At the ensemble Monte Carlo (on r²SCAN's valleys corrected by HSE06) level, AgIn2AsS2 [Cmc21] (bands: hse06, direction: fastest, kelvin: 300, field: 100, length: 50) shows a peak electron drift velocity of 2.15 10⁷ cm/s, an applied field needed to bring electrons to 90% of their highest drift velocity of 13 kV/cm, an electron peak-velocity field of 17 kV/cm, an electron drift velocity reduction from E_peak to 2E_peak of 29 %, a mean electron velocity over the first 50 nm of travel (E = 100 kV/cm) of 4.30 10⁷ cm/s and a longitudinal electron mobility (∥ E, Monte Carlo) of 2100 cm2/V·s.
At the ensemble Monte Carlo (on r²SCAN's valleys corrected by HSE06) level, GeSiS4 [P-4m2] (bands: hse06, direction: fastest, kelvin: 300, field: 100, length: 50) shows a peak electron drift velocity of 1.45 10⁷ cm/s, an applied field needed to bring electrons to 90% of their highest drift velocity of 110 kV/cm, an electron peak-velocity field of 160 kV/cm, an electron drift velocity reduction from E_peak to 2E_peak of 21 %, an electron v_d (100 kV/cm) of 1.22 10⁷ cm/s and an electron ⟨E⟩ at 100 kV/cm of 0.078 eV.